Calculated properties

Calculations on a neutral Ni interstitial in Ni2AuInSb (space group P3m1) (45-atom cell) with OFR2 yield a density of states within about 0.4 eV of the Fermi energy of 0.455 states/eV per atom.
With SOGGA11, we obtain for a neutral Co-on-W antisite in WCo2Ga (space group P4/mmm) (32-atom cell, from the pure elements) (remark: doubtful: it includes the strain energy of another functional's geometry) an E_form of 0.07 eV.
Calculations on a TaW(010) slab (space group P-1, no. 2) (10.5 Å film) with EAM (force field) yield a surface energy γ of 2.68 J/m².
With DFT-PBEsol, we obtain for a NbPtGe(001) slab (space group Pnma, no. 62) (7.5 Å film) a density of states within about 0.2 eV of the Fermi energy of 0.796 states/eV per atom.
With PET-OMat-S (machine-learned potential), we obtain for the Fe_Ti defect (site 1 of 2) in HfTi2NbN4 (space group P4mm, no. 99) (1 in 8) a substitution energy E_sub of 3.45 eV.
With r²SCAN+rVV10, we obtain for the In_Zn defect (site 1 of 3) in Hg2Zn3Se3Te2 (space group Cm, no. 8) (1 in 9) (remark: doubtful: it includes the strain energy of another functional's geometry) a substitution energy E_sub of 1.06 eV.
With DFT-HSE06, we obtain for the (110) surface of Mn2CoZn (space group P4mm) (4.0 Å film) a density of states within about 0.2 eV of the Fermi energy of 0.372 states/eV per atom, a spin polarisation near the Fermi level of -27.15 % and a max. atomic spin moment ms of 3.940 μB.
Calculations on the (100) surface of Ag2GeS2Se (space group Cmc21) (5.9 Å film) with r²SCAN+D3(BJ) yield an electron affinity χ of 3.96 eV.
With PBEsol+D3(BJ), we obtain for a BaTeO4(001) slab (space group P21/c, no. 14) (13.5 Å film) an electron affinity χ of 2.78 eV.
Calculations on a BaCF(010) slab (space group C2/m, no. 12) (8.7 Å film) with DFT-HSE06 yield an average nearest-neighbor distance ⟨dNN⟩ of 2.112 Å, a geometric slab thickness excluding atomic radii of 6.448 Å and a min. internuclear distance of 1.249 Å.
With AM05, we obtain for Hf3Zr3CN5 (space group Pmm2) a density of states within about 0.4 eV of the Fermi energy of 0.274 states/eV per atom.
Calculations on Cs2K2CdP2 (space group R-3m, no. 166) with SevenNet-l3i5 (machine-learned potential) yield a volume per atom of 42.2 Å^3/atom.
Calculations on a K2HSBr(010) slab (space group P21/m, no. 11) (12.0 Å film) with HSE12s yield an ionization energy of 5.59 eV.
With r²SCAN+rVV10, we obtain for the Zn_Al defect in YAlGe (space group I4/mmm, no. 139) (1 in 10) a substitution energy E_sub of -0.05 eV.
In experiments on CdSiAs2 (I-42d), the formation enthalpy is -74.5 kJ/mol. With DFT-PBEsol, we obtain for chalcopyrite CdSiAs2 a ΔEf of -0.09 eV atom⁻¹.
With DFT-PBEsol, we obtain for a neutral N interstitial in TaWMo2 (space group Imm2) (36-atom cell, from the pure elements) an E_form of -0.12 eV.
With DFT-PBEsol, we obtain for a Cr2Al3(001) slab (space group P4132, no. 213) (11.3 Å film) (remark: doubtful) a surface energy γ of 2.00 J/m².
With DFT-HSE06, we obtain for a HfCo6Si6(10-11) slab (space group P6/mmm, no. 191) (3.7 Å film) a density of states within about 0.2 eV of the Fermi energy of 0.383 states/eV per atom.
Calculations on the (001) surface of CaNbO3 (space group Pnma) (10.9 Å film) with BLYP (remark: doubtful: it includes the strain energy of another functional's geometry) yield a surface energy γ of 1.06 J/m².
With r²SCAN+D3(BJ), we obtain for the P_Te defect (site 8 of 8) in TiHf2NbTe8 (space group P1, no. 1) (1 in 16) a substitution energy E_sub of 0.28 eV.
With BEEF-vdW, we obtain for an UPt(001) slab (space group Cmcm, no. 63) (4.0 Å film) (remark: doubtful: it includes the strain energy of another functional's geometry) a surface energy γ of 1.36 J/m².
With DFT-PBEsol, we obtain for an In4GaAs2Sb3(010) slab (space group Imm2, no. 44) (8.9 Å film) an ionization energy of 4.56 eV.
Calculations on a neutral Ca-on-Cu antisite (site 1 of 3) in Ca2Cu4GaSi3 (space group P-4m2) (30-atom cell) with DFT-HSE06 yield a density of states within about 0.4 eV of the Fermi energy of 0.312 states/eV per atom.
With vdW-DF2, we obtain for the V_Ti^{0} defect (next to 1 C and 3 N) in Ti8C2N3 (space group C2/m, no. 12) (26-atom cell, from the pure elements) (remark: doubtful: it includes the strain energy of another functional's geometry) an E_form of 3.06 eV.
Calculations on a U2Co2In(100) slab (space group P4/mbm, no. 127) (7.3 Å film) with DFT (LDA) yield a vacuum work function of 3.37 eV.
With DFT-r2SCAN, we obtain for the Au_Mg defect (14-fold site) in BaMg6Al2 (space group P4/mmm, no. 123) (4.17% Au) a density of states within about 0.4 eV of the Fermi energy of 0.398 states/eV per atom.
Calculations on a RuAl6Si2(10-10) slab (space group P-62m, no. 189) (17.5 Å film) with HISS yield a density of states within about 0.2 eV of the Fermi energy of 0.165 states/eV per atom.
Calculations on the (010) surface of AgGaS2 (space group Pna21) (4.0 Å film) with DFT-r2SCAN yield an ionization energy of 6.39 eV.
With DFT-HSE06, we obtain for the (101) surface of Ti2TaCo3 (space group P4/mmm) (8.2 Å film) (remark: doubtful: it includes the strain energy of another functional's geometry) a surface energy γ of 2.46 J/m².
With HLE16, we obtain for a two-dimensional crystal of Hf3SnS8 (space group P2/m, no. 10) (1 layer) an average electron effective mass of 0.43 m_0.
With HSE03, we obtain for a CaAuZn3(100) slab (space group I4mm, no. 107) (4.1 Å film) (remark: doubtful) a density of states within about 0.2 eV of the Fermi energy of 0.425 states/eV per atom.
Calculations on the (001) surface of IrBiTe (space group P213) (9.8 Å film) with HSE12 (remark: doubtful: it includes the strain energy of another functional's geometry) yield a surface energy γ of 0.95 J/m².